| compound | symmetry | case | functional | remark | result |
|---|---|---|---|---|---|
| reaction N2H4* → 2 NH2* on Ru(0001) precovered with 1.3 dmbd per nm² | - | 1.59 nm² cell, dmbd: 2,3-dimethylbutadiene | harmonic transition-state theory on rev-vdW-DF2 | this method missed its lab check on clean surfaces' barriers | log10 of the forward rate constant in s⁻¹ (200 °C) 9.9; log10 of the forward rate constant in s⁻¹ (300 °C) 10.4; log10 of the forward rate constant in s⁻¹ (400 °C) 10.9; log10 of the backward rate constant in s⁻¹ (300 °C, per site at unit coverages) -4.7 |
| amorphous In-Ga-Zn oxide (In:Ga:Zn = 1:4:1) | - | O atom (bonded to 2 In, 1 Ga and 1 Zn; 3.47 Å from the defect) at an O vacancy holding one H (charge -1; as H on metal; the missing O was bonded to 2 Ga; nearest metals Ga at 1.9 Å, Ga at 2.3 Å, Zn at 2.6 Å, Ga at 2.9 Å and Zn at 3.0 Å) | r²SCAN | such values missed their lab check; a learned potential made the glass; metals trap two of the electrons, and in HSE06 such forms are almost never as stable as charge +1 | quadrupole coupling C_Q of ¹⁷O -3.39 MHz; field-gradient asymmetry η 0.74 |
| clean alpha-Al2O3 (0001) | - | reaction SiH3* → SiH2* + H* (further dissociation; following SiH3(NiPr2) → SiH3* + NiPr2*; the grafted Si is bonded to one O of the surface), surface cell area 1.37 nm² | rev-vdW-DF2//r2SCAN+rVV10 | not checked against measurements | reaction energy -0.48 eV; reaction energy (to the product, at the best site found) -0.92 eV |
| amorphous SiO2 with a surface OH density of 4.1 nm⁻² | - | band of the Si-O stretch of OH bonded to Ru and Si (one mode per cell) at the reacting site before the step O-H* + O-Ru(EtCp)* → (O)2Ru* + EtCpH (earlier: Ru(EtCp)(dmpd) binds at O-H and loses dmpd as Hdmpd; dmpd = 2,4-dimethylpentadienyl), 1.5 nm² supercell | r2SCAN+rVV10 | such values missed their lab check in r2SCAN+rVV10; one small patch, and a learned potential made the glass | harmonic wavenumber 868 cm-1; harmonic wavenumber with D in place of H 862 cm-1 |
| the reaction CHNH* → CNH* + H* on Al-terminated D023-ZrAl3(110) | - | - | rev-vdW-DF2 | this method missed its lab check; a much lower path may exist | activation barrier from the adsorbed reactant 1.44 eV |
| hydrogenated amorphous carbon (a-C:H, 36 at.% H, C96H54 cell) | - | reaction C-C + HBr → C-Br + H-C of one molecule with one C-C bond, at one 1.58 Å bond picked for a low transition state, with the attacked C bonded to 4 C, and the leaving C to 1 H and 2 C at angles of 110° and 125° to the bond | PBE0-D3(BJ) on r2SCAN+rVV10 geometries | not checked against measurements; the glass is a bond-switching model; the molecule is no longer intact at the start | energy of the molecule beside the bond before it reacts (relative to the free gas and the empty glass) -1.37 eV |
| perovskite (SrHfO3)_8 cell with Zn occupying 1 and Nb occupying 2 of the Hf positions | - | lowest-energy configuration found, zero stress, space group P-1, pseudocubic axes with a ≤ b ≤ c | r2SCAN+rVV10 | this method missed its lab check | soft-mode frequency along a 207 cm-1; soft-mode frequency along b 168 cm-1; soft-mode frequency along c 170 cm-1; soft-mode share of the ionic permittivity along a 0.10; soft-mode share of the ionic permittivity along b 0.22; soft-mode share of the ionic permittivity along c 0.12 |
| copper(I) iodide (CuI) | #216 | shear plane (111), shear direction [11-2], remaining stresses zero | PBEsol | - | true shear stress (at 42% shear strain) 2.36 GPa; true shear stress (at 45.5% shear strain) 2.41 GPa; true shear stress (at 49% shear strain) 2.47 GPa; true shear stress (at 52.5% shear strain) 2.49 GPa; true shear stress (at 53.4% shear strain) 2.48 GPa; true shear stress (at 54.2% shear strain) 2.38 GPa |
| chlorine-on-oxygen substitutional defect in amorphous indium-gallium-zinc oxide (In:Ga:Zn molar ratio of 2:3:1) | - | fourfold oxygen site, bonds of 1.88 and 2.02 Å to Ga, 2.12 Å to Zn and 2.22 Å to In before defect formation | HISS | a learned potential made the glass; not checked against measurements; one site in one model; includes a lasting rearrangement of the glass | Fermi level, counted upwards from the conduction band minimum, at which the ion takes two electrons and parts into a neutral O vacancy and a distant ion (charge +1) 0.27 eV |
| Cu substituting for Mo at the coincidence interface of tetragonal MoSi2(110) with bilayer graphene | - | one solute atom in 0.71 nm², cells matched 4:13 at the surfaces, in-plane twist 13.9°, graphene strains 2.1% and 1.8% | r2SCAN+rVV10 | the same calculation in r2SCAN missed its lab check; an idealized interface, with no sites tried inside the graphene | Rice-Wang change in the work of separation per solute atom (negative if embrittling) (solute on the MoSi2 fracture surface) -0.21 eV; change in the work of separation per area (solute on the MoSi2 fracture surface) -0.05 J/m² |
| amorphous In-Zn oxide (In:Zn = 1:1) | - | O atom (neighbours Zn at 1.84 Å (which has 4 O), Zn at 1.86 Å (4 O), In at 2.05 Å (5 O); 3.91 Å from the defect) at interstitial H (charge -1; as H on metal; nearest metals Zn at 1.6 Å, In at 2.0 Å, Zn at 2.4 Å, Zn at 2.7 Å and Zn at 3.1 Å) | r²SCAN | not checked against measurements; a learned potential made the glass; usually not the lowest form at this charge; includes a lasting rearrangement of the glass; without the cell's charged background, about 0.2 eV higher per unit of positive charge; with the core hole its sign may differ | initial-state O 1s binding-energy shift (relative to its element's mean in the defect-free film) -0.65 eV; initial-state O 1s binding-energy shift (relative to the same atom without the defect) -0.62 eV |
| Cl interstitial in an amorphous In-Zn mixed oxide (In:Zn = 1:3 by moles of metal) | - | - | HISS | a learned potential made the glass; not checked against measurements; a lower hop is often missed; one hop doesn't show how mobile it is | standard deviation over sites of the lowest single-hop barrier (charge -1, Cl moves to another place) 0.59 eV |
| gas-phase protonolysis of (EtCp)Rh(CO)2 by HCOOH, giving Rh(HCOO)(CO)2 and EtCpH | - | EtCpH: 1-ethylcyclopentadiene | r2SCAN-D4//ωB97X-D3(BJ) | the same calculation in ωB97M-V missed its lab check on activation energies; the saddle lies below the separated products; part of the path wasn't followed, so the barrier may be higher | activation enthalpy at 298 K (from separated reactants, singlet path) 63.3 kJ/mol |
| W(CO)6 adsorbate on bixbyite In2O3(111) bearing 3.4 bridging F per nm² from fluorination | - | adsorbed without dissociation, 0.56/nm² | r2SCAN+rVV10 | not checked against measurements | adsorption energy (negative if bound) -0.72 eV |
| P-for-W substitution in amorphous W36Si14N50 | - | sample mean, one value per site | r²SCAN | a learned potential made the glass | Bader charge of P 0.15 e; Bader volume of P 15.2 Å³; magnetic moment of P 0 μB; distance from P to its nearest atom 1.87 Å |
| interstitial hydrogen near the interface between GeO2 and Ge(111) | - | depth of 1.5 Å in amorphous GeO2 from interface 1, 1 O neighbor(s) in charge state +1, 1 O neighbor(s) in charge state -1 | HSE06 | one site in one model; the H stays a proton, with its electrons on the stack's own atoms; this method missed its lab check; includes rebonding | vertical level above valence band of Ge (charge 0 to +1) -0.02 eV; relaxation energy after the vertical transition (charge 0 to +1) 0.56 eV; mass-weighted displacement ΔQ between the charge states (+1/0) 13.8 amu^½ Å |
| beta-Ga2O3 | C2/m | interstitial Si, charge +4, no free-carrier scattering, averaged over directions | PBEsol (partly with r2SCAN force constants) + T-matrix and Boltzmann transport | the same calculation in r2SCAN missed its lab check on dopants that give free carriers; the defect's scattering is probably a little low; rough, as a distortion around the defect is nearly unstable | threshold defect concentration (lowering the lattice thermal conductivity at 300 K by 10%) 6.6e+18 cm⁻³; threshold defect concentration (lowering the lattice thermal conductivity at 300 K by 50%) 1e+20 cm⁻³ |
| O interstitial in an amorphous Ga-Zn mixed oxide (Ga:Zn = 1:1 by moles of metal) | - | site-averaged value | HSE06 | a learned potential made the glass; not checked against measurements, and a related check on crystals missed; the RPA puts such levels lower in energy | transition level below conduction band (0/-2) 1.45 eV |
| clean monoclinic ZrO2(-111) | - | ordered monolayer of the phosphonic acid C12H11O3P (R-PO(OH)2 → RPO3H* + H*, R = biphenyl-4-yl, H* on a surface anion), grafting density 4.51 molecules/nm², 2 per simulation cell | optB88-vdW on rev-vdW-DF2 geometries | this kind of calculation missed its lab check; such changes were mostly too negative; a proton has passed between the heads, so the equation gives their average form | change in work function on coating (the step in the vacuum level, with no band bending) -1.35 eV |
| (110)-oriented silicon with hydrogen surface termination outside the reaction site | - | band of the bend of SiH bonded to Ge and two Si (2 modes per cell) beside the reacting site before the step SiH2Cl2(g) → SiH2Cl* + Cl* (at two bonded surface atoms (bare Ge and bare Ge)), 1.3 nm² supercell | rev-vdW-DF2 | not checked against measurements | infrared intensity (per cell, field normal to the surface) 2.0 km/mol |
| the reaction HCl* → Cl* + H* on Si-terminated PtSi(011) (axes b < a < c) precovered with 7.6 Pt per nm² | - | 1.58 nm² cell | RPBE//rev-vdW-DF2 | not checked against measurements; an adsorbed state may be short-lived; the surface itself rearranges; the layer rearranges into a lower form than its reference; the layer has a lower arrangement that the search missed | reaction energy (each species adsorbed separately) -1.61 eV |
| surface reaction SiHCl3* → SiCl3* + H* on silicon-terminated Mo3Si(110) precovered with 3.7 PF3/nm² | - | 1.35 nm² surface supercell | rev-vdW-DF2 | this method missed its lab check on clean surfaces' barriers | activation barrier from the adsorbed reactant 0.42 eV |
| (0001) face of beta-Si3N4 carrying 6.0 NH2 sites and 6.0 NH sites per nm² | - | band of the Si-N stretch of NH bonded to Mo and Si (mixed with the Si-N stretch of NH2 bonded to Si; Mo-N stretch of NH bonded to Mo and Si; one mode per cell) at the reacting site after the step N-H* + Mo(NtBu)2(NMe2)2 → N-Mo(NtBu)2(NMe2)* + HNMe2, 1.5 nm² supercell | rev-vdW-DF2 | not checked against measurements; the product may have lower forms | infrared intensity (per cell, field normal to the surface) 210 km/mol |
| hydroxylated, reconstructed tetragonal SrTiO3(001) with a SrO termination, twofold Sr-bridging OH and lattice OH, following replacement of 5.0 OH per nm² by Br | - | surface unit cell of 1.21 nm² | r2SCAN+rVV10 | a rebuilt layer, which a real surface needn't reach | mean Bader charge before the modification (surface Sr bonded to 2 Br of the added atoms) 1.63 e; mean Bader charge after the modification (surface Sr bonded to 2 Br of the added atoms) 1.61 e; mean length of the intact back bonds to O before the modification (surface Sr bonded to 2 Br of the added atoms) 2.625 Å; mean length of the intact back bonds to O after the modification (surface Sr bonded to 2 Br of the added atoms) 2.644 Å |